Calculated properties

r2SCAN+rVV10 gives CaGa2Si2As2 (R-3m) a density of 4.19 g/cm³, an energy above competing phases of 10 meV/atom and a cohesive energy of 3.98 eV/atom. r2SCAN meta-GGA predicts that LiAu7 (Fm-3m) has a density of 16.84 g/cm³, an energy above competing phases of 14 meV/atom, a cohesive energy of 3.36 eV/atom and a states at Fermi level of 0.26 per eV per atom. r2SCAN meta-GGA predicts that Y2ScCS2 (P63/mmc) has a density of 4.43 g/cm³, an energy above competing phases of 112 meV/atom, a cohesive energy of 6.00 eV/atom and a states at Fermi level of 0.23 per eV per atom. r2SCAN+rVV10 predicts that RbSr10SnSb9 (#45) has a density of 4.99 g/cm³, an energy above competing phases of 1 meV/atom and a cohesive energy of 3.46 eV/atom. r2SCAN meta-GGA gives Hf(CN2)2 (#224) a density of 2.09 g/cm³, an energy above competing phases of 196 meV/atom and a cohesive energy of 6.28 eV/atom. r2SCAN+rVV10 predicts that Cs2AlOHF5 (P21/c) has a density of 4.06 g/cm³, an energy above competing phases of 53 meV/atom and a cohesive energy of 4.45 eV/atom. r2SCAN+rVV10 gives CaIn2As2Se2S2 (#166) a density of 4.54 g/cm³, an energy above competing phases of 67 meV/atom, a cohesive energy of 3.68 eV/atom and a states at Fermi level of 0.07 per eV per atom. r2SCAN meta-GGA predicts that PaCoGe (#186) has a density of 11.26 g/cm³ and a cohesive energy of 5.53 eV/atom.